Simulation summary

Q: What does ωB97M-V/C-PCM//B3LYP-D4 give for the wet-etch step in which HCl in water breaks the Ga-Sb bond of the GaSb cluster model GaCl$_2$(H$_2$O)-SbH$_2$ (reactants plus 3 explicit H2O, preformed etchant complex conc. 1 M, incoming group attaches to the metal first) (remark: this method missed its lab check; includes the metal's uptake of water; the metal may hold too few waters)?
A: The ΔG$_{RC}$ relative to isolated reactants (T = 25 °C) is 10.9 kJ mol⁻¹, the free energy of TS1 (forming Ga-Cl, breaking Ga-O) relative to isolated reactants at 25 °C is 31.4 kJ mol⁻¹, the ΔG(INT1) at 25 °C relative to separated reactants (scissile bond intact, incoming non-water ligand coordinated to the metal) is -16.0 kJ mol⁻¹, the G(TS2) − G(separated reactants) for H transfer at 25 °C is 66.3 kJ mol⁻¹, the ΔG of the second intermediate vs. separated reactants (bond intact, new ligand other than H2O on the metal, 25 °C) is 46.7 kJ mol⁻¹ and the Gibbs free energy change from the isolated reactants to transition state 3 (gallium–antimony bond scission) at 25 °C is 45.5 kJ mol⁻¹.

Task: estimate the ωB97M-V/C-PCM//B3LYP-D4 result for the cleavage of the Si–O bond by aqueous NH$_2$O⁻ in the SiF$_3$-OSi(OH)$_3$ cluster model of SiO$_2$ (3 extra explicit H2O, [etchant] = 1 M, associative pathway) (remark: this method missed its lab check).
Answer: ΔG$_{RC}$ relative to isolated reactants (T = 25 °C) -49.1 kJ mol⁻¹, Gibbs free energy of the first transition state (Si-O bond formation and H transfer) relative to the separated reactants at 25 °C -36.4 kJ mol⁻¹, free energy of intermediate 1 (adduct) at 25 °C with respect to the separated reactants -91.0 kJ mol⁻¹, ΔG(IM2) relative to isolated reactants (adduct, T = 25 °C) -73.2 kJ mol⁻¹, Gibbs free energy of the third intermediate (adduct) relative to the separated reactants at 25 °C -101.6 kJ mol⁻¹ and free-energy change at 25 °C on going from the separated reactants to the fourth transition state (in which Si–O breaks and H is transferred) -50.2 kJ mol⁻¹

Q: What does PBE0-D3(BJ)/SMD//B3LYP-D4 give for the aqueous cleavage of the Si-O bond of Si((CH2)3NH2)(OH)2-OSiH3 (a cluster model of a low-k film or a silane's monolayer) by F⁻ (3 further explicit waters, etchant at 1 mol/L, associative path) (remark: this method missed its lab check)?
A: The ΔG$_{RC}$ relative to isolated reactants (T = 25 °C) is 19.2 kJ mol⁻¹, the Gibbs free energy change at 25 °C from the separated reactants to transition state 1 (Si-F bond-forming step) is 67.4 kJ mol⁻¹, the ΔG$_{IM}$ relative to the sum of the isolated reactants (adduct intermediate, T = 25 °C) is 59.3 kJ mol⁻¹, the G$_{rel}$(TS2) at 25 °C (Si–O bond rupture, isolated reactants = 0) is 79.7 kJ mol⁻¹ and the Gibbs free energy change from the separated reactants to the product complex at 25 °C is 34.1 kJ mol⁻¹.

Q: What does r²SCAN-D4/SMD//B3LYP-D4 give for the aqueous cleavage of the Ge-Ge bond of GeH(GeH3)(SiH3)-GeH3 (a cluster model of SiGe) by HF2⁻ (3 further explicit waters, etchant at 1 mol/L, direct path with no adduct) (remark: this method missed its lab check)?
A: The ΔG$_{RC}$ relative to isolated reactants (T = 25 °C) is 30.1 kJ mol⁻¹, the Gibbs energy of the transition state relative to the separated reactants (Ge-F forms, Ge-Ge breaks and H transfer, 25 °C) is 149.9 kJ/mol and the Gibbs free energy change from the separated reactants to the product complex at 25 °C is 50.4 kJ mol⁻¹.

Task: estimate the ωB97M-V/C-PCM//B3LYP-D4 result for the aqueous cleavage of the Ga-O bond of Ga(OH)2(H2O)-OSn(OH)3 (a cluster model of an oxide of In, Ga, Zn or Sn, such as IGZO or ITO) by HF2⁻ (pathway with the entering group first bound to the metal, at 1 M etchant with 3 more explicit waters) (remark: this method missed its lab check; includes the metal's uptake of water; the metal may hold too few waters; forms with a further bridge, which can be much lower, were left out).
Answer: ΔG$_{RC}$ relative to isolated reactants (T = 25 °C) -71.3 kJ mol⁻¹, Gibbs free energy of the first transition state (Ga-F bond formation and H transfer) relative to the separated reactants at 25 °C -68.3 kJ mol⁻¹, ΔG(separated reactants → intermediate) at 25 °C, with the bond still intact and a new ligand other than water on the metal -95.5 kJ mol⁻¹, G$_{rel}$(TS2) at 25 °C (Ga–O bond rupture, isolated reactants = 0) -74.5 kJ mol⁻¹ and Gibbs free energy change from the separated reactants to the product complex at 25 °C -104.8 kJ mol⁻¹

Q: What does PBE0-D3(BJ)/SMD//B3LYP-D4 give for the reaction of aqueous OH⁻ with Si(OSiH$_3$)$_3$-H (a cluster model of the native oxide on silicon) that breaks the Si-H bond (3 extra explicit H2O, [etchant] = 1 M, associative pathway) (remark: this method missed its lab check)?
A: The ΔG$_{RC}$ relative to isolated reactants (T = 25 °C) is 41.5 kJ mol⁻¹, the Gibbs free energy of the first transition state (Si-O bond formation and H transfer) relative to the separated reactants at 25 °C is 46.2 kJ mol⁻¹, the free energy of intermediate 1 (adduct) at 25 °C with respect to the separated reactants is 9.4 kJ mol⁻¹, the G$_{rel}$(TS2) at 25 °C (Si–H bond rupture, isolated reactants = 0) is 48.9 kJ mol⁻¹, the G(INT2) − G(separated reactants) at 25 °C (bond broken, new group on the center) is 22.3 kJ mol⁻¹ and the free energy of the third transition state (2 hydrogen transfers) relative to the isolated reactants at 25 °C is 24.4 kJ mol⁻¹.

Task: estimate the PBE0-D3(BJ)/SMD//B3LYP-D4 result for the aqueous cleavage of the Al-O bond of [Al(OH)3-OSi(OH)3]⁻ (a cluster model of a silicate of Al) by HF2⁻ (3 further explicit waters, etchant at 1 mol/L, a path on which the metal first binds the new group) (remark: this method missed its lab check; continuum solvation is poor at so high a charge; includes the metal's uptake of water; the metal may hold too few waters; forms with a further bridge, which can be much lower, were left out).
Answer: ΔG$_{RC}$ relative to isolated reactants (T = 25 °C) 0.3 kJ mol⁻¹, Gibbs free energy change at 25 °C from the separated reactants to transition state 1 (Al-F bond-forming step) 34.2 kJ mol⁻¹, ΔG(INT1) at 25 °C relative to separated reactants (scissile bond intact, incoming non-water ligand coordinated to the metal) -27.3 kJ mol⁻¹, Gibbs energy at 25 °C of the second transition state, where the aluminum–fluorine bond forms, referenced to infinitely separated reactants 0.8 kJ mol⁻¹, ΔG of the second intermediate vs. separated reactants (bond intact, new ligand other than H2O on the metal, 25 °C) -14.6 kJ mol⁻¹ and Gibbs free energy change from the isolated reactants to transition state 3 (aluminum–oxygen bond scission) at 25 °C 20.1 kJ mol⁻¹

Q: What does LC-ωPBE-D3(BJ)/SMD//B3LYP-D4 give for the aqueous cleavage of the P-O bond of [P(O)(OH)2-OP(O)2(OH)]⁻ by water (direct pathway with no adduct intermediate, in pure water, 3 extra water molecules treated explicitly) (remark: this method missed its lab check)?
A: The ΔG$_{RC}$ relative to isolated reactants (T = 25 °C) is -18.9 kJ mol⁻¹, the Gibbs energy of the transition state relative to the separated reactants (P-O forms and P-O breaks, 25 °C) is 109.5 kJ/mol and the Gibbs free energy change from the separated reactants to the product complex at 25 °C is -42.9 kJ mol⁻¹.